Computed values

NaSmS2 (R-3m); r2SCAN; electron occupation of the 5d subshell per samarium atom: 1.8; electron occupation of the 3p subshell per sulfur atom: 4.9; occupied S 3p band centre relative to the VBM: -1.39 eV
tetragonal LaMoMnSi₂ (I4̄m2, no. 119); r2SCAN; ρλ along the worst axis: 62.7 ×10⁻¹⁶ Ω m²; degree of spin polarization of the current: -40 %
orthorhombic CeGaO₃ (cerium gallate) (Pnma, no. 62); r2SCAN+U; local magnetic moment on Ce: 0.95 μB
monoclinic Ba₂YMoO₆ (P2₁/c, no. 14); r2SCAN+U; mean Mo spin magnetic moment including the spin polarization it induces: 1 μB
tetragonal Ba₂In₃Ga₄Ge (P4̄m2, no. 115); r2SCAN; width of the hyperbolic region: 0.00 eV; average imaginary part of the interband relative permittivity (800–2500 nm): 30
triclinic Co(AsF₆)₂ (cobalt(II) hexafluoroarsenate) (P1̄, no. 2); r2SCAN+U+rVV10; convex hull distance ΔE_hull: 0.0 meV per atom; D_calc: 4.11 g/cm³
CsRbAu2Se2 (Amm2); HSE06; computed smallest direct gap: 2.91 eV; computed Eg^SOC: 2.47 eV; computed minimum direct band gap with spin-orbit coupling: 2.80 eV
triclinic PtH₁₄C₁₀O₄ (P1̄, no. 2); r2SCAN+rVV10; energy spacing of the two uppermost valence bands: 0.68 eV
orthorhombic RuIr (Pmmn, no. 59); r2SCAN; distance between the nearest ruthenium and iridium atoms: 2.67 Å; nearest-neighbour Ru–Ru distance: 2.67 Å
monoclinic NbNi₄P₁₆ (C2/c, no. 15); r2SCAN; Nb 4d PDOS at EF (states/eV/Nb atom): 0.46; Ni 3d PDOS at EF (states/eV/Ni atom): 0.49; P 3p PDOS at EF (states/eV/P atom): 0.19
monoclinic Ba₂CaTaO₆ (C2/m, no. 12); r2SCAN; average QTAIM atomic volume of Ba: 23.4 Å³; average QTAIM atomic volume of Ca: 10.9 Å³; average QTAIM atomic volume of Ta: 8.8 Å³; average QTAIM atomic volume of O: 14.5 Å³
monoclinic C₉H₇BrN₂O₄ (P2₁, no. 4); r2SCAN+rVV10; electron occupation of the 2p subshell per nitrogen atom: 2.8; occupied N 2p band centre relative to the VBM: -7.26 eV; electron occupation of the 4p subshell per bromine atom: 5.0; occupied Br 4p band centre relative to the VBM: -2.53 eV
Ac2HfP2N6 (R-3m); r2SCAN; convex hull distance ΔE_hull: 0.0 meV per atom; cohesion energy: 5.91 eV atom⁻¹; D_calc: 8.41 g/cm³; formation energy per atom including spin-orbit coupling: -1.459 eV atom⁻¹
CuNb2Se4S2 (C2/m); r2SCAN+rVV10; size of the Nb NMR quadrupolar coupling CQ: 39.9 MHz; highest nuclear quadrupole resonance frequency of niobium: 6.49 MHz; EFG tensor eigenvalue Vzz for S: 6.36 ×10²¹ V/m²; quadrupole asymmetry parameter for sulfur: 0.17; size of the S NMR quadrupolar coupling CQ: 10.7 MHz; highest nuclear quadrupole resonance frequency of sulfur: 5.36 MHz
triclinic V₂Si₄O₁₁ (P1̄, no. 2); r2SCAN+U; bulk modulus B: 93 GPa
rhombohedral CaPaCl₆ (R3̄, no. 148); r2SCAN+rVV10; opposite-spin valence band edge below the VBM: 3.03 eV; energy of the other spin channel's band edge above the conduction band minimum: 0.42 eV